Computed values

compound & symmetry & functional & result \\
\hline
ZnTl3Na3Br8 & R-3m, rhombohedral & r2SCAN+rVV10 & Bader volume averaged over Na sites 9.6 Å3; Bader volume averaged over Tl sites 32.4 Å3; Bader volume averaged over Zn sites 11.9 Å3; Bader volume averaged over Br sites 38.5 Å3 \\
NpY2Li2S6 & C2/m, monoclinic & r2SCAN shifted to the HSE06 gap & lowest photon energy with direct absorption coefficient α_dir ≥ 1 μm⁻¹ 3.05 eV; calculated optical absorption onset relative to Eg 0.16 eV; lowest photon energy with direct absorption coefficient α_dir ≥ 10 μm⁻¹ 3.79 eV; direct absorption coefficient at 589 nm 0.00 per μm; theoretical maximum power conversion efficiency of a 0.5 μm thick solar cell from direct absorption 3.5 % \\
CsSbO2 & C2/c & DFT-r2SCAN & effective mass of holes at 2° to the c-axis 1.3 m0; effective mass of holes in the b direction 17 m0; hole effective mass at 2 degrees from the direction perpendicular to the bc plane 20 m0 \\
Ba2Au3Zn4Bi & P-4m2 & DFT-r2SCAN & reflectance at 450 nm 55 %; reflectance at 550 nm 60 %; reflectance at 633 nm 58 %; reflectance at 650 nm 58 % \\
Sc2Co2Sn & C2/c & DFT-HSE06 & calculated energy gap 0.00 eV \\
HgAsS2Br & P21/m & r2SCAN+rVV10 & unsigned quadrupole coupling constant (QCC) of Br 298 MHz; Br NQR frequency ν_NQR (highest line) 149 MHz \\
C6H6ClN & P21/c & DFT-HSE06 & calculated energy gap 5.17 eV \\
C7H8BrNO & P-1, triclinic & r2SCAN + spin-orbit coupling & valence-band spin-splitting energy 0.00 meV; linear-in-k valence-band spin-splitting parameter 0.00 eV Å; spin splitting ΔCB 0.00 meV; conduction band spin splitting parameter αc 0.00 eV Å \\
NpLa2N4 & Pbam, orthorhombic & DFT-r2SCAN & formation energy per atom -1.59 eV/atom \\
Ni3CdFr4F12 & R-3m, rhombohedral & r2SCAN+U shifted to the HSE06 gap & lowest photon energy with direct absorption coefficient α_dir ≥ 1 μm⁻¹ 5.94 eV; calculated optical absorption onset relative to Eg 0.40 eV; lowest photon energy with direct absorption coefficient α_dir ≥ 10 μm⁻¹ 7.17 eV; direct absorption coefficient at 589 nm 0.00 per μm; theoretical maximum power conversion efficiency of a 0.5 μm thick solar cell from direct absorption 0.0 % \\
Ti2Pt9Sb & P4/mmm & DFT-r2SCAN & ratio of absorption cross-section to particle volume for a small sphere suspended in water at wavelengths of 400 to 700 nm 6.9 μm²/μm³; ratio of absorption cross-section to particle volume for a small sphere suspended in water at wavelengths of 700 to 1350 nm 3.1 μm²/μm³ \\
AuRhHf2 & P4/mmm, tetragonal & DFT-r2SCAN & formation energy per atom -0.65 eV/atom \\
AlZn2Pd3Zr3 & Amm2, orthorhombic & DFT-r2SCAN & n(Zr 4d) per atom summed over filled states 3.1; occupied Zr 4d band center relative to the Fermi level -2.26 eV; n(Pd 4d) per atom summed over filled states 9.2; occupied Pd 4d band center relative to the Fermi level -3.99 eV; n(Zn 3d) per atom summed over filled states 9.9; occupied Zn 3d band center relative to the Fermi level -7.23 eV \\
CuPtRhTi & Pmmm, orthorhombic & DFT-r2SCAN & n(Cu 3d) per atom summed over filled states 9.7; occupied Cu 3d band center relative to the Fermi level -3.31 eV \\
LaScPd & P4/nmm & DFT-r2SCAN & hyperbolic bandwidth 0.00 eV; ⟨ε2^inter⟩ (800–2500 nm) 24 \\
LiYGa4 & P-6m2 & DFT-r2SCAN & unscreened Drude plasma frequency ħω_p 1.80 eV; lowest of the three principal unscreened plasma energies 1.66 eV; energy of the lowest plasmon mode 14.04 eV; solar absorptance at zero transmittance 42 %; visible transmittance T_vis at a film thickness of 10 nm 14 %; hyperbolic bandwidth 0.00 eV \\
MgF2·2H2O & C2/m, monoclinic & r2SCAN+rVV10 & average electron effective mass 0.52 m0 \\
C9H13NO10 & P-1, triclinic & r2SCAN+rVV10 shifted to the HSE06 gap & refractive index at 589 nm for light polarized at 20° to a 1.47; principal refractive index at 589 nm (axis inclined 32° to c) 1.68; refractive index at 589 nm for light polarized at 32° to b 1.79 \\
Ru5V2P & Pbam, orthorhombic & DFT-r2SCAN & minimum Ru–P interatomic distance 2.39 Å; minimum V–Ru interatomic distance 2.49 Å \\
Mo2GaNaO8 & C2/c, monoclinic & DFT-r2SCAN & n(Ga 4s) per atom summed over filled states 0.4; centre of gravity of the occupied Ga 4s states with respect to the top of the valence band -6.00 eV; n(Ga 4p) per atom summed over filled states 0.7; centre of gravity of the occupied Ga 4p states with respect to the top of the valence band -4.03 eV; n(Mo 4d) per atom summed over filled states 3.4; centre of gravity of the occupied Mo 4d states with respect to the top of the valence band -3.43 eV \\
Am4S7 & P-42m, tetragonal & DFT-r2SCAN & Fermi-level density of states 0.80 per eV per atom \\
AuGdBaTe3 & Cmcm, orthorhombic & r2SCAN+rVV10 & magnetization M 0.00 Bohr magnetons per atom \\
La3IrGa3Si2 & P-62m & DFT-r2SCAN & ε′(633 nm) 12; dielectric loss factor ε″ at 633 nm wavelength 24 \\
KSb2 & C2/m, monoclinic & r2SCAN+rVV10 & mean Bader effective charge QB of K 0.76 e; mean Bader effective charge QB of Sb -0.38 e \\
W2Si & Fddd, orthorhombic & DFT-r2SCAN & W 5d partial density of states at the Fermi level per eV per W atom 0.53; Si 3p partial density of states at the Fermi level per eV per Si atom 0.043 \\
ScPd2AgAl2 & P-3m1 & DFT-r2SCAN & mean Bader effective charge QB of Sc 1.63 e; mean Bader effective charge QB of Pd -1.95 e; mean Bader effective charge QB of Ag -0.61 e; mean Bader effective charge QB of Al 1.44 e \\
ZnCoCa2N & P4/mmm, tetragonal & DFT-r2SCAN & ⟨ε2^inter⟩ (800–2500 nm) 25 \\
Zn2Pt8Ge & C2/m, monoclinic & DFT-r2SCAN & DOS(EF) (with SOC) 0.60 per eV per atom \\
Sc8GaS4 & I4/m & DFT-r2SCAN & unscreened Drude plasma frequency ħω_p 2.01 eV; lowest of the three principal unscreened plasma energies 1.80 eV; energy of the lowest plasmon mode 16.91 eV; Q_LSP (−ε′/ε″) at 633 nm 0.00; solar absorptance at zero transmittance 49 %; visible transmittance T_vis at a film thickness of 10 nm 37 % \\
W2Mn5AlB2 & P4/mbm & DFT-r2SCAN & EFG Vzz (W) 14.1 ×10²¹ V/m²; ηQ(W) 0.41; EFG Vzz (Al) -0.58 ×10²¹ V/m²; ηQ(Al) 0.00; unsigned quadrupole coupling constant (QCC) of Al 2.05 MHz; Al NQR frequency ν_NQR (highest line) 0.616 MHz \\
BaSb2 & P21/m, monoclinic & r2SCAN+rVV10 & ratio of absorption cross-section to particle volume for a small sphere suspended in water at wavelengths of 400 to 700 nm 11 μm²/μm³; ratio of absorption cross-section to particle volume for a small sphere suspended in water at wavelengths of 700 to 1350 nm 3.3 μm²/μm³ \\
C20H10F6 & C2/c & r2SCAN+rVV10 & minimum C–H interatomic distance 1.08 Å; minimum C–F interatomic distance 1.33 Å; nearest-neighbour spacing d(C–C) 1.37 Å \\